First-principles data

formula; case; functional; remark; standard deviation over samples of the lowest formation energy plus long-range migration barrier (charge +1) [eV]
a-In-Sn-O (In:Sn = 9:1) containing an H_i defect; Fermi level at the conduction band minimum, against ½H2; r2SCAN meta-GGA; "a learned potential made the glass; the activation energy is too high, to judge by measurements on In-Ga-Zn oxides"; 0.13